Calculated properties

| formula | case | functional | remark | electron barrier (interface that the polarization points away from) [eV] | electron barrier (interface that the polarization points toward) [eV] | hole barrier (interface that the polarization points away from) [eV] | hole barrier (interface that the polarization points toward) [eV] |
|---|---|---|---|---|---|---|---|
| a shorted capacitor of polar (Pca21) Hf0.5Zr0.5O2 (111) between Ru(0001) electrodes | 6 cation planes thick, ordered alloy, hcp Ru strained to fit the film, abrupt single-domain model, polarization counted from cubic fluorite, with 1/2 N added for each outermost cation at its top interface, polarized toward the top interface | LDA on r²SCAN+rVV10 geometries | the same calculation in HSE06 missed its lab check | 1.55 | 1.83 | 2.42 | 2.15 |
| shorted FeCAP made of (001)-oriented Pca21 Hf0.5Zr0.5O2 and Mo(110) electrodes | film thickness 8 cation layers, ordered cations, bcc Mo constrained to the film's in-plane lattice, abrupt junctions, one domain, P vs. cubic fluorite, top interface fully Y-substituted in its last cation plane and deficient by 1/2 O per cation of that plane, P towards the substituted interface | TASK on r²SCAN+rVV10 geometries | the same calculation in HSE06 missed its lab check | 1.78 | 1.05 | 3.53 | 4.26 |
| a shorted capacitor of polar (Pca21) Hf0.5Zr0.5O2 (001) between Ti-ended TiN(111) electrodes | 8 cation planes thick, ordered alloy, rock-salt TiN strained to fit the film, abrupt single-domain model, polarization counted from cubic fluorite, with 1/6 O removed for each outermost cation at its top interface, polarized away from the top interface | LDA on r²SCAN+rVV10 geometries | the same calculation in HSE06 missed its lab check; the film became distorted at an interface | 0.64 | 0.42 | 3.31 | 3.53 |
| shorted FeCAP made of (001)-oriented Pca21 Hf0.5Zr0.5O2 and W(110) electrodes | single-domain cation-ordered film of 8 cation layers, sharp interfaces, bcc W electrodes strained to the film lattice, P relative to cubic fluorite | TASK on r²SCAN+rVV10 geometries | the same calculation in HSE06 missed its lab check | 1.96 | 2.27 | 3.39 | 3.08 |
| tetragonal (P4mm) PbTiO3(001) sandwiched between SrO-terminated SrRuO3(001) electrodes under short-circuit conditions | 17-cation-layer film, TiO2 termination, biaxial epitaxial strain of -1%, SrRuO3 (cubic perovskite) strained to the film lattice, abrupt monodomain model | HSE06 band edges on the r²SCAN+rVV10 line-up | this method missed its lab check; sensitive to spin; carriers spilled into the film in r2SCAN+rVV10, so barriers and fields reflect a pinned band edge, not the interface | 2.05 | 0.25 | 0.78 | 2.58 |
| tetragonal (P4mm) BaTiO3(001) sandwiched between SrO-terminated SrRuO3(001) electrodes under short-circuit conditions | ferroelectric thickness 21 cation layers, TiO2 terminal planes, cubic perovskite SrRuO3 contacts strained to match the film, ideally abrupt interfaces, one domain | PBEsol with a finer k-mesh on r²SCAN+rVV10 geometries | the same calculation in HSE06 missed its lab check; a band edge may be pinned at the Fermi level | 0.91 | 0.13 | 0.90 | 1.67 |